First-principles data

YAlMoO₆ (space group P2₁) / DFT (PBE) / net moment 0.00 μB per atom
CaHBr (space group P4/nmm) / r2SCAN+rVV10 / density 3.47 g/cm³ / energy above competing phases -42 meV/atom / cohesive energy 3.56 eV/atom [expt.: density 3.41 g/cm³ (PbFCl type)]
Cu2MnSiTe4 (space group Pmn21) / r2SCAN meta-GGA / energy of formation -0.23 eV per atom
ScGaI6 (space group R3) / r2SCAN+rVV10 / energy of formation -0.93 eV per atom
WRuSn (space group F4̄3m) / r2SCAN+rVV10 / density 12.00 g/cm³ / cohesive energy 6.04 eV/atom / states at Fermi level 0.011 per eV per atom
LuCuSn (space group F4̄3m), non-spin-polarized / DFT (PBE) / density 9.07 g/cm³ / cohesive energy 4.16 eV/atom / states at Fermi level 0.16 per eV per atom
TiMn6Sn5Ge (space group P6mm) / r2SCAN meta-GGA / energy of formation -0.06 eV per atom
3R-NbSe₂ / DFT (PBE) / density 5.72 g/cm³ / energy above competing phases -47 meV/atom / cohesive energy 4.94 eV/atom / states at Fermi level 0.96 per eV per atom [expt.: NbSe2 (P63/mmc): density 6.3 g/cm³]
As₂Se₂S (space group Cm) / vdW-DF-cx / volume 23.3 Å³ per atom
CsAu₂As (space group Fd3̄m) / HSEsol / energy of formation -0.28 eV per atom
La₄Y₂Pb₂C (space group I4/mmm) / r2SCAN+rVV10 / shear modulus 34 GPa / Young's modulus 84 GPa
Li₅CuN₂ (space group P6/mmm) / HSE06 hybrid DFT / calculated band gap 1.26 eV
Zr₂TiO₃ (space group P6̄2m) / r2SCAN+U / volume 12.2 Å³ per atom
AcNbO4 (space group I41/a), gap: HSE06 / the Bethe-Salpeter equation (on r2SCAN's bands) / binding energy of the lowest singlet exciton by the Bethe-Salpeter equation 1.362 eV / height of the first bright exciton above the lowest singlet 174 meV / total oscillator strength of the first bright exciton 0.32 per nm³ / best-polarised oscillator strength of the first bright exciton 1.0 per nm³ / height of the lowest singlet exciton above the lowest triplet 178.7 meV
YAlC (space group Cmcm) / r2SCAN meta-GGA / net moment 0.00 μB per atom
VSiP (space group P4/nmm) / DFT-LDA / energy of formation -0.63 eV per atom
Fe₃B₂ (space group P4/mbm) / r2SCAN meta-GGA / volume 8.8 Å³ per atom
LuGeSe₃ (space group R3̄), gap: HSE06, wavelength: 589, thickness: 500 / an independent-particle absorption spectrum (r2SCAN+rVV10, shifted to HSE06's gap) / calculated height of the onset of absorption above the band gap 0.10 eV / spread of the onset of absorption between polarisations 0.00 eV / absorption coefficient at 589 nm 0.00 per μm / limiting solar efficiency of a film 500 nm thick 17.9 %
alpha-EuB₂O₄ / r2SCAN meta-GGA (remark: the magnetic order is undecided) / net moment 1.00 μB per atom
CsHoSe₂ (space group P6₃/mmc) / DFT (PBE) / energy of formation -1.73 eV per atom
MoSeS (space group R3̄m) / r2SCAN+D4 / energy of formation -0.87 eV per atom
Mg₂SBr₂ (space group R3̄m) / r2SCAN+rVV10 / density 3.54 g/cm³ / energy above competing phases 8 meV/atom / cohesive energy 3.62 eV/atom
Pb₂PtI₆ (space group P2₁/c) / HSE06 hybrid DFT / calculated least direct gap 1.94 eV
Y₂Mg₃Ni₂ (space group Cmmm) / r2SCAN meta-GGA / density 4.06 g/cm³ / energy above competing phases 0 meV/atom / cohesive energy 3.49 eV/atom / states at Fermi level 0.66 per eV per atom